Q: What does rSCAN give for Sn2Ge3S5 (C2/m) (remark: doubtful: it includes the strain energy of another functional's geometry)?
A: The E_form is -0.25 eV atom⁻¹.